At the LDA on r²SCAN geometries level, the stacking fault denoted (4,3) in Zhdanov's notation, lying in the (0001) plane of SiC [P63mc] (6H polytype, Zhdanov notation read towards the Si face) shows a potential energy offset for electrons across the fault, cation-face side minus anion-face side of -0.044 eV.